Task: estimate the DFT (r2SCAN) result for AgZnIn<sub>2</sub> (R-3m) (remark: doubtful).
Answer: average electron speed at the Fermi level 9.817 10⁵ m/s

Q: What does DFT (r2SCAN) give for ZnTaNi2 (P4/mmm) (remark: doubtful)?
A: The average electron speed at the Fermi level is 4.173 10⁵ m/s.

Q: What does r²SCAN-L give for CaNiO<sub>2</sub> (P4/mmm) (remark: doubtful)?
A: The average electron speed at the Fermi level is 2.337 10⁵ m/s and the largest local magnetic moment (spin contribution) is 0.322 μB.

Q: What does PBEsol+SOC give for TaMo (Fd-3m) (in the unit cell of WMo) (remark: doubtful)?
A: The average electron speed at the Fermi level is 7.324 10⁵ m/s.

Task: estimate the r²SCAN+rVV10 result for SrTaO2 (C2/m) (on the lattice of CaTaO2) (remark: doubtful).
Answer: average electron speed at the Fermi level 6.406 10⁵ m/s

Task: estimate the PBEsol+SOC result for ScPo (scandium polonide) (P6<sub>3</sub>/mmc) (remark: doubtful).
Answer: average electron speed at the Fermi level 2.776 10⁵ m/s

Task: estimate the DFT (PBEsol) result for VMnAl2 (P4/mmm) (+3% biaxial strain in the (001) plane, other dimensions held) (remark: doubtful).
Answer: average electron speed at the Fermi level 2.710 10⁵ m/s

Q: What does DFT-LDA give for alpha-nickel sulphide (biaxial ε<sub>∥</sub> = -2.25%, (0001) plane) (remark: doubtful)?
A: The average electron speed at the Fermi level is 3.517 10⁵ m/s.

Task: estimate the BEEF-vdW result for NiAs-type titanium monoantimonide (remark: doubtful).
Answer: average electron speed at the Fermi level 1.833 10⁵ m/s

Q: What does DFT-LDA give for Ti<sub>3</sub>Sn (Pm-3m) (biaxial ε<sub>∥</sub> = -0.8%, (001) plane) (remark: doubtful)?
A: The average electron speed at the Fermi level is 1.996 10⁵ m/s.

Task: estimate the DFT (PBEsol) result for ErZrCo<sub>2</sub> (P4/mmm).
Answer: average electron speed at the Fermi level 1.067 10⁵ m/s, spin polarization near the Fermi level -70.81 % and largest local magnetic moment (spin contribution) 2.566 μB

Task: estimate the DFT (PBEsol) result for TiRh (P4/mmm) (+3% uniaxial strain along [001], other dimensions held).
Answer: average electron speed at the Fermi level 3.504 10⁵ m/s, E<sub>strained</sub> − E<sub>unstrained</sub> 10.40 meV per atom and uniaxial tensile stress (negative in compression) 8.180 GPa

Q: What does hybrid DFT (HSE06) give for Sc2ZrPd (P4/mmm) (+1% biaxial strain in the (001) plane)?
A: The average electron speed at the Fermi level is 4.100 10⁵ m/s.

Task: estimate the TPSS result for hcp Mg (P63/mmc) (+2% biaxial strain in the (0001) plane).
Answer: average electron speed at the Fermi level 10.04 10⁵ m/s

Q: What does hybrid DFT (HSE06) give for NbS (niobium(II) sulfide) (P6<sub>3</sub>/mmc) (input structure: wurtzite (B4))?
A: The average electron speed at the Fermi level is 5.374 10⁵ m/s.

Q: What does r²SCAN+rVV10 give for Zr<sub>2</sub>SnB (R-3m) (remark: doubtful)?
A: The average electron speed at the Fermi level is 6.046 10⁵ m/s.